formula & space group & method & result \\
\hline
YCuAu$_{4}$ & R3m & r2SCAN meta-GGA & electrical resistivity at 300 K 72.7 uOhm cm \\
CaIn$_{2}$P$_{2}$ & R$\bar{3}$m & r2SCAN meta-GGA & ρ$_{calc}$ 4.428 g/cm3; mean nearest-neighbor separation 2.686 angstrom; unit-cell parameter a 4.054 angstrom; unit cell dimension c 26.22 angstrom; average Ca-site bond length (6 nearest neighbors) 2.951 angstrom \\